Q: What does LAK on r²SCAN geometries give for an O atom (bonded to 1 In, 1 Ga and 1 Zn; 2.98 Å from the defect) at interstitial H (charge +1; as a hydroxyl; nearest metals Ga at 2.4 Å, In at 2.6 Å, Zn at 3.2 Å, Zn at 3.4 Å and Ga at 3.8 Å) in InGaZnO4 in a low-density amorphous state at 5.24 g/cm³ (remark: such values missed their lab check; a learned potential made the glass; the structure isn't a minimum in HSE06)?
A: The ¹⁷O quadrupolar coupling constant C_Q is 5.54 MHz.

Task: estimate the r²SCAN+rVV10 result for Mo adatom on free-standing O-doped 1H-MoSe2 monolayer (one upper-face Se replaced by O) (deposited from above, final relaxed position).
Answer: Bader charge of Mo 0.90 e, Hirshfeld moment on Mo 2.75 Bohr magnetons, total spin magnetic moment 4 Bohr magnetons, shortest molybdenum–oxygen distance 2.11 angstrom, shortest molybdenum–selenium distance 2.39 angstrom and d(Mo-Mo)_min 2.61 angstrom

Task: estimate the transition-state theory on r²SCAN+rVV10 result for the reaction O-[C2H6ClSi]* + MoO2Cl2 → O-MoOCl2(O[C2H6ClSi])* at a full inhibitor layer of dichlorodimethylsilane (bound by SiMe2Cl2 + H* → SiC2H6Cl* + HCl; 3.6 per nm²), less one molecule per cell, on amorphous Al2O3 with 7.2 OH/nm² (supercell area 1.11 nm², p_gas = 10 Pa) (remark: not checked against measurements; one patch of a glass that a learned potential made; the slab has a lower form; with estimated vibrations).
Answer: Arrhenius parameter Ea for the rate constant from the adsorbed state at 400 °C 0.81 eV, log10 of the forward prefactor in s⁻¹ at 400 °C, with the adsorbed state as the initial state 11.4, log10 of the first-order rate constant for reaction of the adsorbed species, in s⁻¹, at 400 °C 5.4, log10 of the reverse rate constant in s⁻¹ at 400 °C 3.2 and log10 of the gross forward rate per site in s⁻¹ at 400 °C, not corrected for the reverse reaction -3.1

Q: What does HISS give for a Si dangling bond (backed by two Si and one O) with added F near the interface of La-doped HfO2/SiO2 on Si(001) (0.5 Å deep in Si, interface 1, top SiO2/Si(001) interface) (remark: one site in one model; the site was built around H, so may be tight; a lower structure may be missing; not checked against measurements)?
A: The reaction energy ΔE for passivation with a reservoir of F2 molecules (Fermi level in the middle of the silicon band gap, negative when exothermic) is -5.64 eV and the defect passivation energy with HF as the reactant and 1/2 H2 as the byproduct (Fermi energy at the center of the silicon bandgap, negative if exothermic) is -2.60 eV.

Task: estimate the scalar-relativistic r²SCAN result for an isolated system of two neutral magnesium atoms (lowest electronic state found, relative to the separated-atom limit) (remark: not checked against measurements).
Answer: V(r = 1.4 Å) 12.04 eV, V(r = 1.5 Å) 9.527 eV, V(r = 1.6 Å) 7.594 eV, V(r = 1.8 Å) 4.828 eV, V(r = 2 Å) 3.051 eV and V(r = 2.2 Å) 1.883 eV

Q: What does RPBE//rev-vdW-DF2 give for the reaction Ir(acac)(CO)2* → Ir(CH3C(O)CC(CH3)O)(CO)2* + H* on Ir(111) precovered with 6.2 CH3 per nm² (1.61 nm² cell, acac: acetylacetonate) (remark: the barrier may be too high, as the path starts above the reactants' lowest state)?
A: The apparent activation barrier, referenced to the gas-phase reactant is 4.19 eV and the ΔEa,app (covered − clean), with gas-phase reference states is 3.62 eV.

Task: estimate the ωB97M-V//ωB97X-D3(BJ) result for the gas-phase reaction Ru(C2H5)Cp(CO)2 + Si(NH2)4 → Ru(NH2)Cp(CO)2 + Si(NH2)3(CH2CH3) (second reactant: a molecular model of an amino group; surface modeled: silicon nitride) (remark: another of the model's groups binds in the highest saddle, which may lie too low).
Answer: κ_Eck at 100 °C for the highest-lying TS 1, κ_Eck at 200 °C for the highest-lying TS 1, κ_Eck at 300 °C for the highest-lying TS 1 and κ_Eck at 400 °C for the highest-lying TS 1

Task: estimate the RPBE//rev-vdW-DF2 result for the reaction CNH* → NH* + C* on the Si-terminated tetragonal MoSi2(112) surface (remark: not checked against measurements; the surface itself rearranges).
Answer: reaction energy E_rxn, non-interacting separate adsorbates -0.20 eV

Q: What does r²SCAN + a Boltzmann size-effect model give for β-MoB (Cmcm) ((001) top surface, current along [100], single crystal with fully diffuse surfaces) (remark: not checked against measurements; its bulk resistivity comes from a calculation that missed its lab check)?
A: The square-wire resistivity at 295 K and 5 nm linewidth is 37.9 μΩ·cm, the square-wire resistivity at 295 K and 10 nm linewidth is 26.8 μΩ·cm and the square-wire resistivity at 295 K and 20 nm linewidth is 21.3 μΩ·cm.

Task: estimate the PBEsol ΔSCF on r²SCAN+rVV10 geometries result for a C atom (bonded to 3 H and Si; C-Si 1.87 Å; one of 3 alike) of intact adsorbed SiMe4 on clean Rh(111) surface (coverage = 1.01/nm2) (remark: not checked against measurements; the hole is probably overscreened in this small cell; a charge-transfer final state, so the main line may lie higher).
Answer: core-level C 1s binding-energy shift (relative to C bonded to 3 H and Si in gaseous SiMe4, after adding the adsorbate-free surface's work function) -0.15 eV

Task: estimate the HSE06 on r²SCAN geometries result for an interstitial La atom in amorphous hydrogenated silicon carbonitride, a-SiCN:H, containing 39 at.% H (charge state q = +2, electron chemical potential at midgap, average over the cells' most stable sites) (remark: not checked against measurements; the glass is a bond-switching model; the glass settled further in some cells).
Answer: E_sol (ref. free La atom) -2.82 eV

Q: What does ωB97M-V//ωB97X-D3(BJ) give for the gas-phase dissociation SnMe3(SMe)⁺ → SnMe2(SMe)⁺ + CH3 (remark: not checked against measurements)?
A: The dissociation energy at 0 K is 1.17 eV.

Task: estimate the PBE0-D3(BJ) result for the gas-phase reaction InCl(NMe2)2 → InCl(NMe2) + NMe2 (remark: not checked against measurements; a structure keeps a stray imaginary mode).
Answer: BDE_298 200.2 kJ/mol and ΔS(298 K, 1 bar) for the reaction 211 J/(mol K)

Task: estimate the transition-state theory on ωB97M-V//r²SCAN+rVV10 result for the reaction O-[C6H11]* + HfCp(NMe2)3 → O-Hf(C5H5)(NMe2)2* + [C6H11]NMe2 (HfCp(NMe2)3 = (cyclopentadienyl)tris(dimethylamido)hafnium) at a full inhibitor layer of 3-hexyne (bound by hexyne + H* → C6H11*; 2.5 per nm²), less one molecule per cell, on amorphous HfO2 with 6.7 OH/nm² (supercell area 1.19 nm², p_gas = 10 Pa) (remark: not checked against measurements; an unconfirmed saddle; one patch of a glass that a learned potential made; with estimated vibrations).
Answer: log₁₀ of the net reaction rate per surface site (s⁻¹) at 150 °C, side reactions ignored -7.7, log₁₀ of the net reaction rate per surface site (s⁻¹) at 250 °C, side reactions ignored -7.0 and log₁₀ of the net reaction rate per surface site (s⁻¹) at 350 °C, side reactions ignored -6.5

Task: estimate the RPBE//rev-vdW-DF2 result for H2O* + Cl* → HCl* + OH* on Mo(111) (remark: freeing the products takes more than this barrier; a lower minimum lies just before the saddle; only an estimate, as no saddle converged; a reactant or product has no intact minimum).
Answer: ΔE‡ from the separately adsorbed reactants 1.30 eV

Q: What does r²SCAN-D4//ωB97X-D3(BJ) give for the gas-phase dissociative electron attachment e⁻ + Si(vinyl)Cl → Si(vinyl) + Cl⁻ (remark: not checked against measurements)?
A: The thermochemical onset at 0 K is 0.86 eV.

Task: estimate the CCSD(T)//ωB97X-D3(BJ) result for the gas-phase dissociative ionization e⁻ + GeMeBr → GeBr⁺ + CH3 + 2 e⁻ (remark: not checked against measurements).
Answer: thermochemical onset at 0 K 9.98 eV

Q: What does r²SCAN+rVV10 give for O-vacancy defect near the interface between Si4O5N2 and Si(001) (4.7 Å into the amorphous Si4O5N2 from interface 1, total charge 0, reaction: among the atoms of Si-Si + H2, a step that breaks H-H and forms Si-H and Si-H) (remark: one path at one site in one model; a more direct path may be much lower; may include a change elsewhere in the stack; not checked against measurements)?
A: The activation energy of the forward reaction is 1.18 eV and the reverse activation energy is 3.76 eV.

Q: What does PBEsol give for perovskite KTaO3 ((001) film at 0% biaxial strain, space group Pm-3m, pseudocubic axes a ≤ b) (remark: the same calculation in PBEsol on the r2SCAN+rVV10 structure missed its lab check)?
A: The optical dielectric constant along the a axis is 5.47, the ε∞ along b is 5.47 and the ε∞ (E ∥ c) is 5.47.

Task: estimate the r²SCAN-D4//PBE0-D3(BJ) result for the gas-phase reaction BiH2(OiPr) → BiH3 + Me2CO (remark: not checked against measurements).
Answer: 298 K reaction enthalpy 42.1 kJ/mol

Task: estimate the r²SCAN+rVV10//rev-vdW-DF2 result for CH3NC(CH3)NC(a) → CH2NC(CH3)NC(a) + H(a) on the Ni(111) facet (remark: the same calculation in rev-vdW-DF2 missed its lab check).
Answer: ETS − EIS, with the adsorbed reactant as initial state 0.83 eV

Task: estimate the PBEsol result for Cu–vacancy pair on the Al sublattice in Cu3Al (Pmmn, #59) (cell chosen so that a < b) (remark: not checked against measurements; its lowest form is Cu vacancy plus 2 × Cu on Al's site).
Answer: E_bind for Cu vacancy and 2 × Cu on Al's site (isolated defects minus complex) 0.07 eV

Q: What does r²SCAN+rVV10 give for a gain peak (mostly the antisymmetric C-H stretch of CH3 bonded to Si) in the infrared difference spectrum (after less before, reacting groups only, field normal to the surface, 20 cm-1 line width) of the step SiMe3(NMe2) → SiMe3* + NMe2* on bare AlN(10-10) (in-plane cell area of 0.9 nm²) (remark: the product may have lower forms)?
A: The ν̃_harm is 3095 cm-1.

In experiments on SiC (4H, P63mc), the defect level below the conduction band is 0.18 eV (for Cr, acceptor, cubic site, DLTS and radiotracer) and the defect level below the conduction band is 0.74 eV (for Cr, acceptor, Cr3 centre, DLTS and radiotracer).
Task: estimate the DD-RSH-CAM result for a Cr_C center in 4H-silicon carbide (lattice site of multiplicity 2 and Wyckoff letter a, bonded to 4 Si, bond lengths averaging 1.89 Å) (remark: less sure for a partly filled d or f shell; a charge may not be stable; this method missed its lab check).
Answer: E(0/-) - E_VBM 3.32 eV and E_CBM - E(0/-) 0.02 eV

Task: estimate the r²SCAN with HSE06 band edges + a hydrogenic model with r²SCAN's band mass result for interstitial Al in alpha-Ga2O3 (R-3c) (remark: a lower state may be missing; an unsure finite-size correction; the host's gap may be too narrow).
Answer: E(3+/2+) - E_VBM 4.48 eV and E_CBM - E(3+/2+) 0.16 eV

Q: What does r²SCAN+rVV10 give for an inhibitor layer of 3-hexyne (bound by hexyne → C6H9* + ½ H2) on bare Cu(111) (1.48 nm² cell, 0.7 molecules per nm²)?
A: The A_vdW/A_surface, with A_vdW the area covered by the molecules' van der Waals spheres is 0.24, the largest opening diameter is 8.2 angstrom and the average layer height above the surface, taken at the molecules' uppermost atoms is 4.3 angstrom.

Q: What does r2SCAN give for the asymmetric 43.1° grain boundary (3 -15 5)/(13 -9 3) (Σ37) in fluorite NiSi2?
A: The radius of the largest sphere containing no nuclei is 2.52 angstrom.

Q: What does transition-state theory on rev-vdW-DF2//r²SCAN+rVV10 give for the reaction Ru(EtCp)2 → C14H17Ru* + H* (by C-H scission; Ru(EtCp)2 = bis(ethylcyclopentadienyl)ruthenium) at a full inhibitor layer of acetic acid (bound by AcOH → C2H3O2* + ½ H2; 6.8 per nm²), less one molecule per cell, on clean Co(0001) surface (supercell area 1.47 nm², p_gas = 10 Pa) (remark: not checked against measurements; with estimated vibrations)?
A: The Arrhenius parameter Ea for the rate constant from the adsorbed state at 250 °C is 1.40 eV, the log10 of the first-order rate constant for reaction of the adsorbed species, in s⁻¹, at 250 °C is -0.4, the log10 of the reverse rate constant in s⁻¹ at 250 °C is 10.1 and the log10 of the probability of reaction per gas-surface collision at 250 °C is -11.6.

Q: What does HSE06 give for Sc4Ru7Ge6 (Im-3m, #229) (r²SCAN geometry)?
A: The product of bulk resistivity and electron mean free path, ρ₀λ, for constant mean free path is 27.9 ×10⁻¹⁶ Ω m².

Q: What does a collision-limit estimate on PBE0-D3(BJ) with Lindemann falloff give for the gas-phase reaction Pt(CH3)3Cp → Pt(CH3)2Cp + CH3 (remark: not checked against measurements)?
A: The log10 of the upper-bound rate coefficient in s⁻¹ (300 °C, 100 Pa N2 buffer gas) is -0.8.

Task: estimate the r²SCAN+rVV10 result for the reaction Si-N + HF → Si-F + H-N of one molecule with one Si-N bond in amorphous Si4O5N2 (at one 1.71 Å bond picked as typical, with the attacked Si bonded to 1 O and 3 N, and the leaving N to 3 Si at angles of 113° and 119° to the bond, at the transition state) (remark: a learned potential made the glass; the attacked bond doesn't fully break).
Answer: Bader charge on Si at the site of attack 3.14 e, Bader charge on the leaving N atom -2.19 e, atoms-in-molecules (AIM) net charge of the molecule's fluorine -0.79 e and q_Bader(transferred H) 0.59 e

Q: What does ωB97X-D3(BJ) give for gaseous AsH(NMe2) (name: (dimethylamido)hydridoarsenic)?
A: The Hirshfeld charge on As is 0.07 e, the Hirshfeld charge q of the H atom bonded only to the central As is -0.03 e, the net Hirshfeld charge on the dimethylamide ligand is -0.04 e, the Hirshfeld ρs(As) is 0.72, the Hirshfeld Nα − Nβ for the terminal H on the central As is 0.02 and the Hirshfeld spin population on the dimethylamido ligand is 0.25.